At the GGA-PBEsol level, Fe3Ni(010) surface [Cmmm, #65] (slab thickness = 5.8 Å) shows a γ_surf of 2.63 J m⁻². According to GGA-PBE, CaPbB4C4 [I422] has a S-wave velocity of the polycrystalline material of 3.888 km/s and a Debye temperature derived from elastic moduli of 566.7 K. At the DFT-LDA level, the (100) surface of zinc metasilicate (ZnSiO3) [C2/m, #12] (slab thickness = 17.8 Å) shows a valence band maximum below the vacuum level of 6.75 eV. At the DFT-LDA level, rocksalt lithium fluoride(001) surface (slab thickness = 5.9 Å) shows an electron affinity χ of 0.87 eV. When LiF (Fm-3m) is measured, the electron affinity is 1 eV (nanostructure, 15 nm nanocrystalline film on Si(001), not epitaxial, (e). At the DFT-LDA level, Ga3Ru(100) surface [P42/mnm, #136] (slab thickness = 9.6 Å) shows a work function of 4.45 eV. At the rev-vdW-DF2 level, Br6FeV [R3, #146] (remark: not the ground state) shows a density of states within about 0.2 eV of the Fermi energy of 1.453 states/eV per atom, a spin polarization near the Fermi level of 5.24 % and a largest single-site spin moment (m_max) of 3.542 Bohr magnetons. At the GGA-PBE level, a Ta_W center (site 2 of 3) in MoW5 [Cmmm, #65] (dopant: Ta, 10%) shows a density of states within about 0.4 eV of the Fermi energy of 0.461 states/eV per atom. According to r²SCAN, the (110) surface of magnesium metavanadate (MgV2O6) [C2/m, #12] (slab thickness = 12.7 Å) has a γ_surf of 0.79 J m⁻². According to r²SCAN, a N_O center (site 3 of 3) in lithium arsenate (Li3AsO4) [Pmn21, #31] (substituted fraction x = 1/16) has a substitution energy E_sub of 5.24 eV. According to DFT-LDA, ordered AlP0.5As0.5 [Pmn21, #31] (remark: doubtful) has a direction-averaged hole mass mh (harmonic mean) of 0.450 m₀. According to r²SCAN, the (001) surface of rock-salt LaAs [Fm-3m] (6.2 Å film) has an electron affinity χ of 3.38 eV. At the HSE06@PBE level, ordered Ge0.25Si0.75O2(100) surface [Cmmm, #65] (slab thickness = 9.1 Å) shows a valence band maximum below the vacuum level of 9.15 eV.